Calculated properties

* 1T-HfS2 (space group P-3m1), Ca on Hf's site: r2SCAN+rVV10 QTAIM charge of the Ca atom with the defect in the -2 charge state 1.44 e